DFT results

[DFT (r2SCAN)] NaSn2F9 (sodium tin fluoride) [P-3c1, no. 165]: theoretical minimum vertical gap between the valence and conduction bands = 4.85 eV
[hybrid DFT (HSE06)] SrB3O5F [P21]: theoretical minimum vertical gap between the valence and conduction bands = 9.30 eV, theoretical fundamental gap including spin–orbit effects = 8.94 eV
[DFT (r2SCAN)] GdMgAlO4 (gadolinium magnesium aluminum oxide) [Pnma, no. 62]: theoretical minimum vertical gap between the valence and conduction bands = 3.68 eV
[r2SCAN+rVV10] Ba2CaMoO6 (barium calcium molybdenum oxide) [I4/m, no. 87]: theoretical minimum vertical gap between the valence and conduction bands = 2.59 eV
[hybrid DFT (HSE06)] I2KNaSrTe [Ibam, no. 72]: theoretical minimum vertical gap between the valence and conduction bands = 3.53 eV
[hybrid DFT (HSE06)] InAl2P3 [Cmc21]: theoretical minimum vertical gap between the valence and conduction bands = 2.76 eV
[hybrid DFT (HSE06)] GeO6Sr2Ti [P4/mmm, no. 123]: theoretical minimum vertical gap between the valence and conduction bands = 3.55 eV, theoretical fundamental gap including spin–orbit effects = 3.04 eV
[hybrid DFT (HSE06)] pyrochlore Lu2O7Pt2: theoretical minimum vertical gap between the valence and conduction bands = 3.84 eV, theoretical fundamental gap including spin–orbit effects = 3.27 eV
[hybrid DFT (HSE06)] CrSnF7 [Imma]: theoretical minimum vertical gap between the valence and conduction bands = 5.60 eV
[r2SCAN+rVV10] K2SSe3ZnZr [Pm, no. 6]: theoretical minimum vertical gap between the valence and conduction bands = 0.83 eV
[hybrid DFT (HSE06)] Cs2TlYI6 (cesium thallium yttrium iodide) [P21/c, no. 14]: theoretical minimum vertical gap between the valence and conduction bands = 3.85 eV, theoretical fundamental gap including spin–orbit effects = 3.34 eV
[hybrid DFT (HSE06)] CuKSe2TeZr [Pnma, no. 62]: theoretical minimum vertical gap between the valence and conduction bands = 0.48 eV, theoretical fundamental gap including spin–orbit effects = 0.43 eV
[DFT (r2SCAN)] ZnAl2SiN4 [Cmc21]: theoretical minimum vertical gap between the valence and conduction bands = 3.95 eV
[hybrid DFT (HSE06)] CuGe2N3 [Cmc21, no. 36]: theoretical minimum vertical gap between the valence and conduction bands = 1.70 eV, theoretical fundamental gap including spin–orbit effects = 1.48 eV
[hybrid DFT (HSE06)] scandium(III) fluoride [Pnma, no. 62]: theoretical minimum vertical gap between the valence and conduction bands = 8.38 eV
[hybrid DFT (HSE06)] β-gallium germanium telluride: theoretical minimum vertical gap between the valence and conduction bands = 0.88 eV
[hybrid DFT (HSE06)] As2Cd2Se2Yb3 [R-3m, no. 166]: theoretical minimum vertical gap between the valence and conduction bands = 1.37 eV
[hybrid DFT (HSE06)] BiInO4 (bismuth indium oxide) [P2/c, no. 13]: theoretical minimum vertical gap between the valence and conduction bands = 1.11 eV
[r2SCAN+rVV10] IO7SeTl [P1, no. 1]: theoretical minimum vertical gap between the valence and conduction bands = 2.97 eV
[hybrid DFT (HSE06)] SnGe2S6 [Fdd2]: theoretical minimum vertical gap between the valence and conduction bands = 3.42 eV, theoretical fundamental gap including spin–orbit effects = 3.40 eV
[hybrid DFT (HSE06)] B2BeO4 [Cc, no. 9]: theoretical minimum vertical gap between the valence and conduction bands = 9.92 eV
[hybrid DFT (HSE06)] Ca2Gd3O13Si3 [P63/m, no. 176]: theoretical minimum vertical gap between the valence and conduction bands = 1.45 eV
[hybrid DFT (HSE06)] KY3H2F8 [F-43m]: theoretical minimum vertical gap between the valence and conduction bands = 6.72 eV, ρ = 3.99 g cm⁻³
[r2SCAN+rVV10] BCs2InTe5 [Pc, no. 7]: theoretical minimum vertical gap between the valence and conduction bands = 1.53 eV
[hybrid DFT (HSE06)] InSnS2Cl [Pnma]: theoretical minimum vertical gap between the valence and conduction bands = 2.10 eV, theoretical fundamental gap including spin–orbit effects = 2.04 eV
[hybrid DFT (HSE06)] Y3ScS6 (yttrium scandium sulfide) [Ia-3, no. 206]: theoretical minimum vertical gap between the valence and conduction bands = 3.04 eV, theoretical fundamental gap including spin–orbit effects = 3.02 eV
[hybrid DFT (HSE06)] HgBe3I6 (mercury beryllium iodide) [R-3, no. 148]: theoretical minimum vertical gap between the valence and conduction bands = 3.63 eV
[DFT-PBEsol] trizirconium tetranitride [R-3m, no. 166]: theoretical minimum vertical gap between the valence and conduction bands = 1.30 eV [observed: Zr3N4 (cubic Th3P4 type, I-43d): band gap 1.6 eV (direct; spectroscopy combined with theory, soft X-ray spectroscopy)]
[hybrid DFT (HSE06)] CsAgThTe3 (cesium silver thorium telluride) [Cmcm, no. 63]: theoretical minimum vertical gap between the valence and conduction bands = 1.96 eV, theoretical fundamental gap including spin–orbit effects = 1.69 eV
[hybrid DFT (HSE06)] Cu3POSe3 [Cm]: theoretical minimum vertical gap between the valence and conduction bands = 1.51 eV, theoretical fundamental gap including spin–orbit effects = 1.27 eV
[hybrid DFT (HSE06)] Ba6Ge4K2Te5 [C2, no. 5]: theoretical minimum vertical gap between the valence and conduction bands = 1.58 eV, theoretical fundamental gap including spin–orbit effects = 1.51 eV
[hybrid DFT (HSE06)] cubic dithallium trioxide, spin-unpolarized: theoretical minimum vertical gap between the valence and conduction bands = 0.29 eV, ρ = 10.36 g cm⁻³ [observed: Tl2O3 (Ia-3): band gap 1.4 eV (degenerate n-type); Tl2O3 (cubic, Ia-3): density 10.2 g/cm³ (298 K)]